Computed values

Ag₃BiTe₄ (space group I4/mmm) was studied in PET-OMat-S (machine-learned potential), where its shear modulus (Hill average) equals 17.52 GPa, its Young's modulus (Hill average) equals 47.24 GPa, its elastic constant C11 equals 101.5 GPa, its elastic constant C12 equals 23.29 GPa, its elastic constant C13 equals 24.06 GPa and its elastic constant C33 equals 123.5 GPa. Within MACE-MPA-0 (machine-learned potential), Ta₂CrMn₂Fe (space group C2/m) is found to have a shear modulus (Hill average) of 62.05 GPa, a Young's modulus (Hill average) of 170.4 GPa, a Poisson's ratio (Hill average) of 0.373, a longitudinal speed of sound in a polycrystal of 5.041 km/s, a transverse speed of sound in a polycrystal of 2.267 km/s and an elastic Debye temperature of 321.4 K. AgAlTe₂ (space group P3m1) was studied in AM05, where its shear modulus (Hill average) equals 17.45 GPa, its Young's modulus (Hill average) equals 47.37 GPa, its elastic constant C11 equals 75.89 GPa, its elastic constant C12 equals 40.09 GPa, its elastic constant C13 equals 38.89 GPa and its elastic constant C33 equals 120.5 GPa. Zr₂InC (space group R3̄m) was studied in MACE-MPA-0 (machine-learned potential), where its shear modulus (Hill average) equals 59.97 GPa, its Young's modulus (Hill average) equals 152.5 GPa, its elastic constant C11 equals 214.3 GPa, its elastic constant C12 equals 75.03 GPa, its elastic constant C13 equals 53.92 GPa and its elastic constant C33 equals 208.0 GPa. AlB5N6 (space group R3) was studied in DFT-r2SCAN, where its shear modulus (Hill average) equals 280.6 GPa, its Young's modulus (Hill average) equals 660.5 GPa, its elastic constant C11 equals 751.2 GPa, its elastic constant C12 equals 178.8 GPa and its elastic constant C13 equals 119.8 GPa. K₂PtSb₂ (space group Cmcm) was studied in DFT-PBEsol, where its shear modulus (Hill average) equals 10.54 GPa, its Young's modulus (Hill average) equals 26.48 GPa, its Poisson's ratio (Hill average) equals 0.256, its longitudinal speed of sound in a polycrystal equals 2.421 km/s, its transverse speed of sound in a polycrystal equals 1.387 km/s and its elastic Debye temperature equals 145.5 K. Within PET-OMat-S (machine-learned potential), In₃AlAs₂Bi₂ (space group P3m1) is found to have a shear modulus (Hill average) of 14.63 GPa, a Young's modulus (Hill average) of 38.92 GPa, an elastic constant C11 of 53.52 GPa, an elastic constant C12 of 28.73 GPa, an elastic constant C13 of 28.01 GPa and an elastic constant C33 of 69.93 GPa. Within SOGGA, CsRb₂LuI₆ (space group R3) is found to have a shear modulus (Hill average) of 2.80 GPa, a Young's modulus (Hill average) of 7.63 GPa, an elastic constant C11 of 15.71 GPa, an elastic constant C12 of 10.74 GPa and an elastic constant C13 of 7.71 GPa. Within PET-OMat-S (machine-learned potential), SrSn₂Te₃ (space group P3̄m1) is found to have a shear modulus (Hill average) of 21.90 GPa, a Young's modulus (Hill average) of 54.73 GPa, an elastic constant C11 of 62.89 GPa, an elastic constant C12 of 17.01 GPa, an elastic constant C13 of 28.00 GPa and an elastic constant C33 of 56.12 GPa. Within DFT-PBEsol, RbB₂NbO₆ (space group R3̄) is found to have a shear modulus (Hill average) of 31.64 GPa, a Young's modulus (Hill average) of 78.33 GPa, an elastic constant C11 of 200.0 GPa, an elastic constant C12 of 21.93 GPa and an elastic constant C13 of 34.81 GPa. CaZrIr2Al (space group I-4m2) was studied in PET-OMat-S (machine-learned potential), where its shear modulus (Hill average) equals 34.02 GPa, its Young's modulus (Hill average) equals 93.09 GPa, its elastic constant C11 equals 141.6 GPa, its elastic constant C12 equals 101.2 GPa, its elastic constant C13 equals 93.47 GPa and its elastic constant C33 equals 212.3 GPa. Within MACE-MPA-0 (machine-learned potential), W₄Cu (space group I4/mmm) is found to have a shear modulus (Hill average) of 89.20 GPa, a Young's modulus (Hill average) of 240.6 GPa, an elastic constant C11 of 362.4 GPa, an elastic constant C12 of 224.6 GPa, an elastic constant C13 of 205.6 GPa and an elastic constant C33 of 391.5 GPa. MgCdHg₂S₄ (space group I4̄2m) was studied in PET-OMAD-S (machine-learned potential), where its shear modulus (Hill average) equals 16.51 GPa, its Young's modulus (Hill average) equals 45.26 GPa, its elastic constant C11 equals 71.29 GPa, its elastic constant C12 equals 52.67 GPa, its elastic constant C13 equals 52.13 GPa and its elastic constant C33 equals 68.08 GPa. Within rVV10, HfH₂SeS (space group C2/m) is found to have a shear modulus (Hill average) of 12.97 GPa, a Young's modulus (Hill average) of 31.71 GPa, an energy of mixing from HfH2Se2 and HfH2S2 in the C2/m structure of 0.254 meV/atom, a Poisson's ratio (Hill average) of 0.223, a longitudinal speed of sound in a polycrystal of 2.734 km/s and a transverse speed of sound in a polycrystal of 1.633 km/s. La₃ScSe₄O₄ (space group C2) was studied in DFT-PBEsol, where its shear modulus (Hill average) equals 36.73 GPa, its Young's modulus (Hill average) equals 97.30 GPa, its highest zone-centre vibration of the computed cell equals 514.1 cm⁻¹, its Poisson's ratio (Hill average) equals 0.325, its longitudinal speed of sound in a polycrystal equals 4.807 km/s and its transverse speed of sound in a polycrystal equals 2.450 km/s. Ta₆BSi₂ (space group P6̄2m) was studied in MACE-MPA-0 (machine-learned potential), where its shear modulus (Hill average) equals 109.3 GPa, its Young's modulus (Hill average) equals 278.3 GPa, its elastic constant C11 equals 337.6 GPa, its elastic constant C12 equals 153.9 GPa, its elastic constant C13 equals 133.7 GPa and its elastic constant C33 equals 323.6 GPa.